DFT results

crystal; case; theory; remark; result
α-quartz SiO2(0001) with 9.7 Q2 silanols (OH groups) per nm²; etch step (*O)2Si(OH)2 + HCl(g) + H2O(g) → (*O)2SiCl(OH) + H2O(g) + H2O(g) (HCl replacing OH, with H2O as the proton's relay), in-plane supercell area: 1.44 nm2; HSE06-D3(BJ)//r2SCAN+rVV10; "not checked against measurements; a proton is already shared or passed in the adsorbed state"; total binding energy of the two co-adsorbed molecules before reaction (negative if bound) -0.94 eV
a-Si3N4 with coverages of 4.3 nm⁻² for F and 4.3 nm⁻² for NH; etch step (*N)2(*NH)SiF + HF(g) + HF(g) → (*N)(*NH)SiF2 + *NH + HF(g) (HF breaking the Si-N back bond (to *N), with a second HF as the proton's relay), Si site with initial bond lengths Si-F 1.59 Å and Si-N 1.69, 1.80, 1.84 Å, breaking the 1.80 Å bond, 1.16 nm² cell; HSE06-D3(BJ)//r2SCAN+rVV10; "not checked against measurements; one patch of a glass that a learned potential made; one site of one small amorphous model; the surface is metastable, as it has a lower form"; "total binding energy of the two coadsorbed reactants relative to the free molecules and surface (negative if bound) -1.07 eV; net energy change from separated reactants to separated products at the best site located -2.18 eV"